| Crystal | Space group | Functional | Computed least direct gap [eV] | Computed band gap with spin-orbit coupling [eV] |
|---|---|---|---|---|
| Li$_{2}$HgSiSe$_{4}$ | I$\bar{4}$2m | HSE | 2.33 | 2.20 |